Q: What does HSE06 give for Ca2TiO4 in I4/mmm (remark: doubtful)?
A: The average electron effective mass is 0.59 m_e.

Task: estimate the TASK result for CsCaClBr2 in Cmcm.
Answer: average electron effective mass 0.86 m_e

Task: estimate the PBEsol result for ZnTa2O6 in C2 (+1.2% biaxial strain in the (001) plane) (remark: doubtful).
Answer: average electron effective mass 1.21 m_e

Q: What does TASK give for LiNbO3-type LiTaO3 (remark: doubtful)?
A: The average electron effective mass is 1.04 m_e.